Crystal & Space group & Functional & Average DOS within approximately ±0.4 eV of the Fermi level [states/eV per atom] \\
\hline
Nb2WCN2 & P-6m2 & optB88-vdW & 0.257 \\